When H2O adsorbed on the clean Ru(0001) surface (intact molecule, surface coverage 0.99 nm^-2) is calculated with rev-vdW-DF2, the shortest bond from adsorbate O to surface Ru is 2.28 Å.